Computed values

formula	space group	case	functional	remark	m$_{e}$* [m_e]
WMoSTe$_{3}$	C2/m	-	r²SCAN	doubtful	0.61
WS$_{2}$	P6$_{3}$/mmc	isolated sheet, number of layers: 2	optB88-vdW	doubtful	0.32
2H-CdI$_{2}$	-	isolated sheet, 1 monolayer	GGA-PBE	-	0.47
MgSnO$_{3}$	R32	-	DFT-LDA	-	0.25
Na4SeSO8	#22	-	r²SCAN	-	0.64
Al6Sb5P	Cm	-	GGA-PBE	-	0.12
Ge2SSe	Pmc21	sheet, 4 layers	rVV10	doubtful	0.37
Mg$_{3}$ZnCd$_{2}$Te$_{6}$	P31m	-	TPSS	-	0.13
CsYHgSe$_{3}$	Cmcm	-	r²SCAN	-	0.27
YSbO$_{4}$	P2/c	-	GGA-PBE	-	0.45
In$_{5}$GaTe$_{3}$Se$_{3}$	Cm	-	vdW-DF-C09	-	0.07
Al2InGa3As4N2	Cm	-	GGA-PBEsol	-	0.07
Mg$_{8}$ZnCdO$_{10}$	P2/m	-	GGA-PBE	-	0.38
Cu$_{6}$Br$_{5}$Cl	P31m	-	DFT-LDA	-	0.18
GeCSi2O8	C2	-	GGA-PBE	-	0.63
WMoS3Se	Pm	-	DFT-LDA	doubtful	0.56
TaVSb$_{2}$O$_{10}$	Cm	-	GGA-PBEsol	doubtful	0.66
Ga2Al4P2Sb3As	P1	-	r²SCAN	doubtful	0.37
Ga2Al2Se5S	Cm	-	rev-vdW-DF2	-	0.19
vacancy-ordered double perovskite cesium hexachloroplatinate(IV)	-	-	r²SCAN	-	0.92
Sr$_{2}$AlNbO$_{6}$	P4/mmm	-	GGA-PBEsol	doubtful	0.40
InPN$_{2}$O	Cm	-	revPBE	-	0.38
Zr2Si2SO7	Cm	-	SCAN	-	1.85
alpha-SnSe	Pnma	sheet, 3 layers	LAK	doubtful	1.77
La$_{2}$YNbO$_{7}$	Ama2	-	GGA-PBE	doubtful	1.67
Ca3MgCl8	C2/m	-	PBE+D3(BJ)	-	0.65
Ga3Sc2AlN6	P31m	-	GGA-PBEsol	-	0.23
SnSSe	Cm	sheet, 2 layers	PBE+rVV10L	doubtful	0.34
AuBr	P42/ncm	sheet, 3 layers	r2SCAN+D3(BJ)	-	0.71
GaS	P6$_{3}$mc	isolated sheet, number of layers: 2	r2SCAN+D3(BJ)	-	0.50
Ga2ScInO6	P1	-	GGA-PBEsol	-	0.29
Ca$_{2}$OsH$_{6}$	Fm$\bar{3}$m	-	PW91	-	0.73